* S-doped Σ3 (112)[11̄0] symmetric tilt grain boundary of fcc Ir, one impurity atom per 0.72 nm²: r²SCAN (remark: not checked against measurements) FS segregation energy with the solute staying at the site exposed by cleavage, substitutional site in bulk Ir as zero (negative = bound) -3.71 eV